First-principles data

gaseous MgCl(NHMe), name: chloro(methylamido)magnesium
functional: G0W0@ωB97X-D3(BJ)//ωB97X-D3(BJ)
remark: not checked against measurements
binding energy of occupied level 2 (counted from the highest, with levels of like energy grouped): 11.5 eV
binding energy of occupied level 3 (counted from the highest, with levels of like energy grouped): 11.6 eV
binding energy of occupied level 4 (counted from the highest, with levels of like energy grouped): 12.7 eV
binding energy of occupied level 5 (counted from the highest, with levels of like energy grouped): 14.0 eV
binding energy of occupied level 6 (counted from the highest, with levels of like energy grouped): 14.6 eV
binding energy of occupied level 7 (counted from the highest, with levels of like energy grouped): 15.7 eV

InP [F-43m], ordered alloy with Mg on 1 of 8 In sites, neutral In7MgP8 cell of symmetry F-43m, in shear on (111) along [11-2], other stresses relaxed
functional: r2SCAN
volume change (at 38.5% shear strain): -5.7 %
volume change (at 40.2% shear strain): -6.4 %
volume change (at 42% shear strain): -7.1 %

rhombohedral LaAlO3 [R-3c], Au_i defect
functional: DD-RSH-CAM
remark: a lower state may be missing; this method missed its lab check on levels
emission width at 300 K (electron capture at charge +2): 0.84 eV

the reaction Ti(CH3)Cl3* + H* → TiCl3* + CH4* on Al-terminated Al3Ti(110)
functional: rev-vdW-DF2
remark: this method missed its lab check; the barrier may be far too high, as the path may not begin at the reactant's lowest pose
activation barrier from the separately adsorbed reactants: 0.96 eV

2H-AlN, Vac_Al-Sc_Al associate, ground-state structure at each charge state q
functional: HSE06
remark: not checked against measurements
transition level above valence band (-2/-3): 2.80 eV
pressure coefficient of the transition level's height above the valence band (-2/-3): 6 meV/GPa
pressure coefficient of the transition level's depth below the conduction band (-2/-3): 38 meV/GPa

amorphous HfO2 on amorphous InGa3Zn2O8, Sn on Ga's site with added H (charge +2; 2.3 Å into the amorphous InGa3Zn2O8 from the interface; nearest its centre are O at 1.3 Å, O at 1.8 Å and O at 2.2 Å) in a stack
functional: PBEsol on HSE06 geometries
remark: atoms' shifts narrowly missed their lab check; one small model of the interface; includes a wider rearrangement of the stack; atoms move off their sites
initial-state O 1s binding-energy shift caused by the defect (one atom 1.3 Å from the defect's centre): -0.03 eV
initial-state O 1s binding-energy shift caused by the defect (one atom 1.8 Å from the defect's centre): 0.61 eV
initial-state O 1s binding-energy shift caused by the defect (one atom 2.2 Å from the defect's centre, the lower in value of 2 sorts there): 0.04 eV
initial-state O 1s binding-energy shift caused by the defect (one atom 2.2 Å from the defect's centre, the higher in value of 2 sorts there): 0.50 eV
initial-state Ga 2p binding-energy shift caused by the defect (one atom 2.2 Å from the defect's centre, the lower in value of 2 sorts there): -0.19 eV
initial-state Ga 2p binding-energy shift caused by the defect (one atom 2.2 Å from the defect's centre, the higher in value of 2 sorts there): 0.33 eV

initially pristine α-MoO3(010) with HCl adsorbed at 7.0 nm⁻², reaction HCl(g) → HCl(surface, split or whole), 1.29 nm² slab cell
functional: RPBE//r2SCAN+rVV10
remark: not checked against measurements; a rebuilt layer, which a real surface needn't reach; the slab may be too thin
mean reaction energy (from zero up to this coverage): -0.09 eV
mean reaction energy (from 5.4 per nm² up to this coverage): 0.02 eV

wurtzite Al0.67Sc0.33N with Mg on 8.33% of the cation sites and Si on 8.33% of the cation sites, stress-free, one quasi-random Al24Sc16Si4Mg4N48 cell, uniform polarization reversal through the layered hexagonal structure
functional: r2SCAN+rVV10
remark: not checked against measurements
switching barrier: 92.4 meV per formula unit
energy of the reversed state relative to the start, with the dopants left in place: 4.9 meV per formula unit
spontaneous polarization (half the charge switched along c): 110.1 μC/cm²

gaseous Mo(EtCp), name: (ethylcyclopentadienyl)molybdenum
functional: CCSD(T)//ωB97X-D3(BJ)
remark: not checked against measurements
adiabatic ionization energy (the cation is rearranged): 5.50 eV
vertical electron affinity: 0.95 eV
anion vertical detachment energy: 1.25 eV

amorphous indium gallium zinc oxide with an atomic ratio of In:Ga:Zn = 3:2:1, Ga atom (bonded to 5 O; 2.40 Å from the defect) at interstitial H (charge +1; as a hydroxyl; nearest metals Ga at 2.4 Å, Zn at 2.4 Å, Zn at 2.6 Å, In at 2.6 Å and In at 2.7 Å)
functional: LAK on r2SCAN geometries
remark: such values missed their lab check; a learned potential made the glass
quadrupole coupling C_Q of ⁷¹Ga: 22.1 MHz

•N≡Ga3 dangling bond with an added F, near the interface of Al2SiO5 on GaN(0001), 1.2 Å deep in GaN, interface 2, N-face (000-1) GaN/Al2SiO5
functional: r2SCAN
remark: one site in one model; the site was built around H, so may be tight; a lower structure may be missing; the passivant doesn't stay bonded at the defect; the defect moves or rebonds away from this site; its depth differs with its charge; not checked against measurements
binding energy (positive if bound) relative to interstitial F 5.1 Å into the GaN (Fermi level at the VBM of GaN): 3.48 eV
binding energy (positive if bound) relative to interstitial F 5.1 Å into the GaN (Fermi level at mid-gap of GaN): 3.14 eV
binding energy (positive if bound) relative to interstitial F 5.1 Å into the GaN (Fermi level at the CBM of GaN): 2.97 eV

SiI2N(CH3)2(a) → SiIN(CH3)2(a) + I(a) on the Si-terminated (110) face of Mo5Si3
functional: rev-vdW-DF2
remark: this method missed its lab check
activation barrier from the adsorbed reactant: 0.11 eV

bare monoclinic HfO2(001), ordered monolayer of the carboxylic acid C12H24O3 (R-COOH → RCOO* + H*, R = 11-hydroxyundecyl, H* on a surface anion)
functional: BEEF-vdW on rev-vdW-DF2 geometries
remark: not checked against measurements; the surface may rebuild to a lower form; a small difference, which magnifies errors; at one density or more, includes a rearrangement of the surface
reaction energy per added molecule (on going from 2.53 to 3.79 per nm², negative if favourable): -1.9 eV

phosphorus substituting for silicon with added hydrogen close to the interface of SiO2 with the (0001) and (000-1) faces of 4H-SiC, 3.2 Å deep in 4H-SiC, interface 1, Si-face (0001) 4H-SiC/SiO2
functional: HISS
remark: one site in one model; the passivant doesn't stay bonded at the defect; the same calculation in HSE06 missed its lab check
transition level above valence band of 4H-SiC (+2/0): 1.69 eV

gaseous ZrH(vinyl)3, name: hydridotrivinylzirconium
functional: G0W0@ωB97X-D3(BJ)//ωB97X-D3(BJ)
remark: not checked against measurements
binding energy of occupied level 7 (counted from the highest, with levels of like energy grouped): 14.3 eV
binding energy of occupied level 8 (counted from the highest, with levels of like energy grouped): 15.9 eV
binding energy of occupied level 9 (counted from the highest, with levels of like energy grouped): 18.8 eV
binding energy of occupied level 10 (counted from the highest, with levels of like energy grouped): 24.1 eV
binding energy of occupied level 11 (counted from the highest, with levels of like energy grouped): 36.2 eV

Si2N2O [Cmc21], Al on Si's site next to P on Si's site, charge +1, spin 1/2, about C1 symmetry, nucleus: P with 1 O at 1.52 Å and 3 N at 1.64 to 1.65 Å, part of the defect, 4.05 Å from the atom with the most spin
functional: r2SCAN on HSE06 geometries
remark: the isotropic part lacks core polarization
isotropic ³¹P hyperfine coupling a: -1.31 MHz
axial ³¹P hyperfine coupling b (A∥ = a + 2b): 0.34 MHz

amorphous indium gallium zinc oxide with an atomic ratio of In:Ga:Zn = 10:1:1, O atom (bonded to 4 In; 3.97 Å from the defect) at interstitial H (charge -1; as H on metal; nearest metals In at 1.8 Å, Zn at 2.2 Å, In at 2.8 Å, In at 3.2 Å and In at 3.2 Å)
functional: r2SCAN
remark: not checked against measurements; a learned potential made the glass; usually not the lowest form at this charge; includes a lasting rearrangement of the glass; without the cell's charged background, about 0.2 eV higher per unit of positive charge; with the core hole its sign may differ
initial-state O 1s binding-energy shift (relative to its element's mean in the defect-free film): -0.22 eV
initial-state O 1s binding-energy shift (relative to the same atom without the defect): -0.09 eV

Ti diffusion along the coincidence interface of Cu(111) with Ta-terminated WC-type TaN(0001), domain-matched at 4:3 surface unit cells, 30° twist, TaN carrying strains of -0.6% and -0.6%
functional: RPBE
remark: the same calculation in r2SCAN missed its lab check; an idealized interface
segregation energy from its most stable site in bulk Cu (negative if bound): -0.36 eV

α-Al2O3, Al_i defect, spin state with total moment 1 μB for defect charge 0 and 0 μB for defect charge -1, metastable form of the defect at charge 0
functional: HISS + one-dimensional multiphonon theory with HSE06 coupling
remark: such values missed their lab check badly, and real capture can be far faster
direct multiphonon capture cross-section at 300 K (electron capture at charge 0): 7.2e-15 cm²

Mo diffusion along the Σ11 (113)[1-10] symmetric tilt grain boundary in fcc Rh
functional: PBEsol
remark: the same calculation in r2SCAN missed its lab check
migration barrier of the pair of substitutional Mo and a vacancy on Rh sites (along [1-10]): 1.04 eV
migration barrier of the pair of substitutional Mo and a vacancy on Rh sites (along [33-2]): 2.04 eV

amorphous Ga-Zn oxide (Ga:Zn = 1:2), Zn atom (bonded to 4 O; 3.62 Å from the defect) at an O vacancy (charge +2; the missing O was bonded to 4 Zn; nearest metals Zn at 1.9 Å, Zn at 2.1 Å, Zn at 2.4 Å, Zn at 3.0 Å and Zn at 3.3 Å)
functional: HSE06 on r2SCAN geometries
remark: such values missed their lab check; a learned potential made the glass
quadrupole coupling C_Q of ⁶⁷Zn: 16.7 MHz

single Cu adatom on Cu(100) with 25% of the surface-layer atoms replaced by Ir
functional: transition-state theory on RPBE with r2SCAN+rVV10's prefactor
remark: not checked against measurements; the adatom is partly embedded, or the surface buckles under it; probably depends on the cell's size; the added element's arrangement is assumed; the prefactor is assumed, and may be tenfold off
rate per path of exchange with a surface atom (25 °C): 3.6e+06 s⁻¹
rate per path of exchange with a surface atom (100 °C): 5.8e+07 s⁻¹
rate per path of exchange with a surface atom (250 °C): 1.4e+09 s⁻¹
rate per path of exchange with a surface atom (400 °C): 8.2e+09 s⁻¹

pre-reactive complex for the protonolysis reaction Si(OCH3)4 + HCOOH → Si(OCH3)3(OCHO) + CH3OH in the gas phase, S = 0
functional: PBE0-D3(BJ)//ωB97X-D3(BJ)
remark: not checked against measurements
enthalpy at 298 K relative to the separated reactants: -37.2 kJ/mol

5-fold site on the FeF3(01-12) surface, reaction Fe* + 3 F* + Hhfac(g) → Fe vacancy + FeF2(hfac)(g) + HF(g) at a top Fe atom (originally bonded to 5 F), 1.33 nm² slab cell
functional: ωB97M-V//r2SCAN+rVV10
remark: r2SCAN+rVV10 missed its lab check on which materials etch
overall reaction energy per atom removed: 4.05 eV

short-circuited Pt(111)/wurtzite AlN(0001)/Pt(111) capacitor, 8 cation planes thick, fcc Pt strained to fit the film, abrupt single-domain model, with 1 N added for each outermost cation at its top interface, at the bottom electrode
functional: LDA on r2SCAN+rVV10 geometries
remark: the same calculation in r2SCAN+rVV10 missed its lab check; an electrode reconstructed; includes any change in the interface's bonding
change in the electron barrier on polarization switching (pointing away from the electrode minus toward it): -0.04 eV

Hf(CH3)Cp2 adsorbed on Hf/N-terminated HfN(100)
functional: r2SCAN+rVV10//rev-vdW-DF2
remark: the same calculation in rev-vdW-DF2 missed its lab check
formation energy (against Hf(s), CH4(g) and H2(g)): 10.00 eV

ordered Mg0.75Cd0.25Te [P-43m], Ti_i defect, ordered alloy
functional: HSE06
remark: a lower state may be missing; a further charge may be stable; this method missed its lab check
lowest stable charge: 0.00 e

a-Y2O3, reaction Y-O + H2 → Y-H + H-O of one molecule with one Y-O bond, bond length 2.28 Å, site chosen for a low product, attacked atom Y (6 O), leaving atom O (4 Y, at 89°, 100° and 134° to the bond)
functional: r2SCAN on r2SCAN+rVV10 geometries
remark: the same calculation in r2SCAN+rVV10 missed its lab check on reaction energies; a learned potential made the glass; other bonds change too; the search is unsure in glasses with a metal; the attacked bond doesn't fully break
reaction energy (from the free gas and the empty glass, negative if favourable): 0.02 eV

cubic In2O3, Tc_In defect, charge state +2, S = 1, In site with 6 O neighbors at 2.19 Å on average, approximate C2 symmetry
functional: r2SCAN on HSE06 geometries
net spin on all the In atoms: 0.06 electrons
net spin on all the O atoms: 0.42 electrons
net spin on all the Tc atoms: 1.52 electrons

the gas-phase dissociative ionization e⁻ + NbF5(OMe2) → NbF4(OMe2)⁺ + F + 2 e⁻
functional: B2GP-PLYP-D3(BJ)//ωB97X-D3(BJ)
remark: not checked against measurements
thermochemical threshold energy at 0 K: 12.36 eV

beta-SiC, vanadium dopant on a silicon site, 3C polytype, charge -1, spin 1, about Td symmetry, nucleus: V with 4 C at 2.02 Å, part of the defect and with the most spin
functional: HSE06
net spin on the atom (in its Voronoi cell): 1.869 electrons
net s spin on the atom (in its PAW sphere): 0.016 electrons
net p spin on the atom (in its PAW sphere): 0.007 electrons
net d spin on the atom (in its PAW sphere): 1.807 electrons

β-Si3N4(0001) with 6.0 OH and 6.0 NH per nm², etch step (*N)SiF3 + HF(g) → *NH + SiF4(g) (HF breaking the last Si-N back bond, with a neighbouring group of the surface as the proton's relay; once the site has reacted with 2 HF), 1.50 nm² cell
functional: r2SCAN+rVV10
remark: the surface is metastable, as it has a lower form
length of the new O-H bond in the product: 0.96 Å
length of the new N-H bond in the product: 1.01 Å